Computed values

- ZrRh8Sb2 (Immm), (001) surface, 12.1 Å film: HSE06 density of states within about 0.2 eV of the Fermi level 0.676 states/eV per atom